We ran r2SCAN shifted to the HSE06 gap on La$_2$BiO$_5$ [C2, #5] and found that its index of refraction at 589 nm along a principal axis tilted 30° from a is 2.22, its refractive index at 589 nm nearly normal to the ac plane is 2.25 and its refractive index at 35° from [001] at a wavelength of 589 nm is 2.25.

We ran DFT (r2SCAN) on ZnGa$_4$Al$_5$ [Pmmm, #47] and found that its bare intraband plasma frequency ħω_p is 12.11 eV, its lowest principal unscreened plasma frequency is 11.78 eV, its lowest bulk plasmon energy is 14.74 eV, its plasmonic quality factor −ε$_1$/ε$_2$ at 633 nm is 2.8, its opaque-surface solar absorptance α$_{sol}$ is 8 % and its visible transmittance T$_{vis}$ at a film thickness of 10 nm is 7 %.

We ran DFT (r2SCAN) on Li$_3$MgHg$_2$ [P$\bar{3}$m1, #164] and found that its Hg 5d orbital occupancy per atom is 10 and its mean energy of the filled mercury 5d states measured from the Fermi level is -7.65 eV.

We ran r2SCAN+rVV10 on CsLiNpSe$_3$ [Cmcm, #63] and found that its mean atoms-in-molecules (AIM) basin volume for Cs is 37.7 Å3, its mean atoms-in-molecules (AIM) basin volume for Li is 3.5 Å3, its mean atoms-in-molecules (AIM) basin volume for Np is 20.5 Å3 and its mean atoms-in-molecules (AIM) basin volume for Se is 38.7 Å3.

We ran DFT (r2SCAN) on La$_4$NiIr$_2$ [C2/m, #12] and found that its L* is 74, its a* value is 1, its colour coordinate b* is 8 and its C*$_{ab}$ is 8.

When VGe [Cmcm, #63] is calculated with DFT (r2SCAN), the stiffness matrix element C$_{11}$ is 196 GPa, the stiffness matrix element C$_{12}$ is 87.9 GPa, the stiffness matrix element C$_{13}$ is 67.5 GPa, the stiffness matrix element C$_{22}$ is 278 GPa, the stiffness matrix element C$_{23}$ is 9.5 GPa and the stiffness matrix element C$_{33}$ is 257 GPa.

We ran DFT (r2SCAN) on Ag$_4$As [I4/m, #87] and found that its electronic DOS at the Fermi energy is 0.34 per eV per atom.

We ran r2SCAN+rVV10 on K$_3$As$_{11}$ [Pbcn, #60] and found that its mean atoms-in-molecules (AIM) basin volume for K is 23.0 Å3 and its mean atoms-in-molecules (AIM) basin volume for As is 31.9 Å3.